GeH4 adsorbed on low-cristobalite SiO2(101) with a surface Si–CH3 density of 4.9 nm⁻² (coverage 0.61 per nm², intact) was studied in r2SCAN+rVV10 (remark: not checked against measurements), where its binding energy to the surface (negative if bound) equals -0.17 eV.